Computed values

Task: estimate the r²SCAN result for FeCo3 (space group Immm).
Answer: average atomic basin volume of iron from Bader analysis 10.7 Å³ and average atomic basin volume of cobalt from Bader analysis 11.3 Å³

Q: What does r²SCAN give for SrO (space group #194)?
A: The magnitude of the O quadrupole coupling constant is 0.439 MHz and the highest nuclear quadrupole resonance frequency of oxygen is 0.132 MHz.

Task: estimate the HSE06 result for LiTlSm2S4 (space group Cmcm) (remark: 4f levels left out).
Answer: computed Eg^dir 2.44 eV, computed band gap in the presence of spin-orbit coupling 2.17 eV and computed min. direct gap (incl. SOC) 2.43 eV

Task: estimate the r2SCAN shifted to the HSE06 gap result for alpha-PbO2-type ZnF2.
Answer: refractive index at 589 nm for light polarized along a 1.51, refractive index along the b axis at 589 nm 1.52 and index of refraction for c-polarized light (589 nm) 1.52
As measured, ZnF2 (P42/mnm) has a refractive index of 1.525 (at 589 nm, along c). As measured, ZnF2 (rutile, P42/mnm) has a refractive index of 1.502 (at 589 nm, in the basal plane).

Task: estimate the r²SCAN result for Mg2Zn3Ga2 (space group #12).
Answer: minimum zinc–gallium bond distance d_min 2.51 Å and minimum magnesium–gallium bond distance d_min 2.69 Å

Q: What does r²SCAN give for Sr8Mn2FeN8 (space group #12)?
A: The Mn 3d orbital occupancy per atom is 5.3, the manganese 3d band centre (filled states only, Fermi level at zero) is -3.10 eV, the Fe 3d orbital occupancy per atom is 6.4, the iron 3d band centre (filled states only, Fermi level at zero) is -2.66 eV, the N 2p orbital occupancy per atom is 4.5 and the nitrogen 2p band centre (filled states only, Fermi level at zero) is -3.11 eV.

Task: estimate the r²SCAN result for Ti6IrIn (space group #200).
Answer: Ti–Ti nearest-neighbor distance 2.41 Å, minimum titanium–iridium bond distance d_min 2.83 Å and minimum titanium–indium bond distance d_min 2.89 Å

Task: estimate the r²SCAN result for La2AgSn3 (space group Fmmm).
Answer: DOS(EF) 0.35 per eV per atom

Task: estimate the r²SCAN result for K3SiS3 (space group #12).
Answer: r2SCAN-calculated gap in the absence of spin-orbit effects 3.56 eV

Q: What does HSE06 give for CaMg14NiO16 (space group P4/mmm)?
A: The computed band-gap energy is 5.53 eV.

Q: What does HSE06 give for Li6VCl8 Suzuki phase?
A: The max. abs. magnetic moment per V atom (within atomic spheres) is 2.50 μB.

Q: What does r²SCAN give for Mo2Pt (space group I41/amd)?
A: The Mo 4d orbital occupancy per atom is 5.2, the molybdenum 4d band centre (filled states only, Fermi level at zero) is -2.56 eV, the Pt 5d orbital occupancy per atom is 8.7 and the platinum 5d band centre (filled states only, Fermi level at zero) is -4.23 eV.